Computed values

* AgNiPd<sub>2</sub>O<sub>6</sub> (310) surface (space group Cmmm): DFT (r2SCAN) surface energy γ 1.47 J m-2
* Hf<sub>2</sub>Ta<sub>2</sub>Rh (110) surface (space group I4/mmm): DFT (r2SCAN) surface energy γ 2.21 J m-2